| Compound | System | Theory | Remark | Result |
|---|---|---|---|---|
| vitreous SiO2 | reaction Si-O + HBr → Si-Br + H-O of one molecule with one Si-O bond, product of attack on a representative 1.61 Å Si–O bond, attacked Si initially coordinated by 4 O, leaving O by 2 Si at 158° to that bond | r2SCAN+rVV10 | a learned potential made the glass | distance between the attacked Si and the leaving O 3.34 Å; distance of the molecule's bromine atom from the attacked silicon atom 2.22 Å; distance between the Br of the molecule and the transferred H 2.36 Å; d(O_leaving–H_transferred) 0.96 Å |
| borophosphosilicate glass with three B and two P to 14 Si (modelled as Si28B6P4O75) | reaction Si-O + H2O → Si-OH + H-O of one molecule with one Si-O bond, at one 1.61 Å bond picked as typical, with the attacked Si bonded to 4 O, and the leaving O to 2 Si at an angle of 144° to the bond, in the product | r2SCAN+rVV10 | the glass is a bond-switching model | distance between the attacked Si and the leaving O 3.11 Å; distance of the molecule's oxygen atom from the attacked silicon atom 1.62 Å; distance between the O of the molecule and the transferred H 1.64 Å; d(O_leaving–H_transferred) 0.99 Å |
| amorphous Zn2SiO4 | reaction Si-O + HF → Si-F + H-O of one molecule with one Si-O bond, at one 1.63 Å bond picked as typical, with the attacked Si bonded to 4 O, and the leaving O to 1 Si and 2 Zn at angles of 122° and 129° to the bond, in the product | r2SCAN+rVV10 | a learned potential made the glass; other bonds change too | distance between the attacked Si and the leaving O 3.21 Å; distance of the molecule's fluorine atom from the attacked silicon atom 1.61 Å; distance between the F of the molecule and the transferred H 2.21 Å; d(O_leaving–H_transferred) 0.98 Å |
| organosilicate glass (SiCOH) with two methyl groups to three Si (modelled as Si27C18O45H54) | reaction Si-O + H2 → Si-H + H-O of one molecule with one Si-O bond, at one 1.63 Å bond picked for a low product, with the attacked Si bonded to 3 O and 1 C, and the leaving O to 2 Si at an angle of 140° to the bond, with the molecule beside it, before it reacts | r2SCAN+rVV10 | the glass is a bond-switching model | distance between the attacked Si and the leaving O 1.63 Å; Si–H distance (attacked atom to the molecule's attacking atom) 4.32 Å; distance between the molecule's attacking and transferred hydrogen atoms 0.75 Å; d(O_leaving–H_transferred) 4.89 Å |
| methyl-terminated OSG (SiCOH) with Me/Si = 1.0 (Si22C22O33H66 cell) | reaction Si-O + HBr → Si-Br + H-O of one molecule with one Si-O bond, selected typical bond: 1.63 Å, target Si coordination: 3 O and 1 C, leaving O coordination: 2 Si, bond angle at that O: 130°, reported for the reaction's final state | r2SCAN+rVV10 | the glass is a bond-switching model | distance between the attacked Si and the leaving O 3.16 Å; distance of the molecule's bromine atom from the attacked silicon atom 2.25 Å; distance between the Br of the molecule and the transferred H 2.54 Å; d(O_leaving–H_transferred) 0.97 Å |
| organosilicate glass (SiCOH) with one methyl group to three Si (modelled as Si30C10O55H30) | reaction Si-O + NH3 → Si-NH2 + H-O of one molecule with one Si-O bond, at one 1.6 Å bond picked as typical, with the attacked Si bonded to 4 O, and the leaving O to 2 Si at an angle of 153° to the bond, with the molecule beside it, before it reacts | r2SCAN+rVV10 | the glass is a bond-switching model | distance between the attacked Si and the leaving O 1.73 Å; distance of the molecule's nitrogen atom from the attacked silicon atom 1.92 Å; distance between the N of the molecule and the transferred H 1.02 Å; d(O_leaving–H_transferred) 2.40 Å |
| P-doped amorphous SiO2 (PSG) with eight Si atoms for every P atom (simulation cell Si32P4O74) | reaction Si-O + H2O → Si-OH + H-O of one molecule with one Si-O bond, product of attack on a representative 1.62 Å Si–O bond, attacked Si initially coordinated by 4 O, leaving O by 2 Si at 148° to that bond | r2SCAN+rVV10 | the glass is a bond-switching model | distance between the attacked Si and the leaving O 3.18 Å; distance of the molecule's oxygen atom from the attacked silicon atom 1.63 Å; distance between the O of the molecule and the transferred H 2.05 Å; d(O_leaving–H_transferred) 0.96 Å |
| organosilicate glass (SiCOH) with CH2 as a quarter of its bridges (modelled as Si32C16O48H32) | reaction Si-O + HBr → Si-Br + H-O of one molecule with one Si-O bond, at one 1.62 Å bond picked as typical, with the attacked Si bonded to 4 O, and the leaving O to 2 Si at an angle of 136° to the bond, in the product | r2SCAN+rVV10 | the glass is a bond-switching model; the attacked bond doesn't fully break | distance between the attacked Si and the leaving O 2.00 Å; distance of the molecule's bromine atom from the attacked silicon atom 2.32 Å; distance between the Br of the molecule and the transferred H 3.61 Å; d(O_leaving–H_transferred) 0.98 Å |
| amorphous Si2N2O | reaction Si-O + H2 → Si-H + H-O of one molecule with one Si-O bond, at one 1.64 Å bond picked for a low transition state, with the attacked Si bonded to 1 O and 3 N, and the leaving O to 2 Si at an angle of 115° to the bond, with the molecule beside it, before it reacts | r2SCAN+rVV10 | a learned potential made the glass | distance between the attacked Si and the leaving O 1.64 Å; Si–H distance (attacked atom to the molecule's attacking atom) 2.84 Å; distance between the molecule's attacking and transferred hydrogen atoms 0.75 Å; d(O_leaving–H_transferred) 2.69 Å |
| amorphous SiO2 with one OH group to six Si (modelled as Si36O75H6) | reaction Si-O + HCl → Si-Cl + H-O of one molecule with one Si-O bond, at one 1.61 Å bond picked for a low product, with the attacked Si bonded to 4 O, and the leaving O to 2 Si at an angle of 141° to the bond, with the molecule beside it, before it reacts | r2SCAN+rVV10 | the glass is a bond-switching model | distance between the attacked Si and the leaving O 1.62 Å; distance of the molecule's chlorine atom from the attacked silicon atom 3.68 Å; distance between the Cl of the molecule and the transferred H 1.28 Å; d(O_leaving–H_transferred) 2.16 Å |